Simulation summary

| Crystal | Symmetry | Case | Functional | Result |
|---|---|---|---|---|
| InIrCo3Fe3 | Pmmm, orthorhombic | - | SevenNet-l3i5 (machine-learned potential) | highest Γ-point phonon frequency of the simulation cell 263.8 1/cm |
| In3Ag2 | P-3m1, trigonal | (10-10) surface plane, 12.4 Å thin film | PW91 | D(E) averaged from about 0.2 eV below to about 0.2 eV above E_F 0.473 states/eV per atom |
| W2Zn2CaSr3O12 | P1, triclinic | - | DFT-LDA | formation energy referenced to the P21/c phases of Sr2ZnWO6 and Ca2ZnWO6 8.774 meV/atom |
| In2Ga5As7 | P1 | neutral As-on-Ga antisite (site 3 of 5), 28-atom cell, from the pure elements | PET-OMat-S (machine-learned potential) | E_f 1.7 eV |